First-principles data

| Formula | Space group | Case | Theory | Remark | Result |
|---|---|---|---|---|---|
| AuI (gold(I) iodide) | Cmme, #67 | S on the I site, 1 of 16 replaced | r2SCAN+D3(BJ) | - | substitution energy 1.13 eV |
| Nb2WMo3 | Cmmm | - | r2SCAN | - | formation enthalpy -0.11 eV atom⁻¹ |
| AgCuInMg | F-43m, #216 | Ga on the In site, 1 of 8 replaced | LDA | - | DOS near EF (about ±0.4 eV) 0.229 states/eV per atom |
| Cu2ZnSnSe4 | I-42m | Te substituting for Cu, 1 in 8 | vdW-DF | doubtful: it includes the strain energy of another functional's geometry | substitution energy 1.83 eV |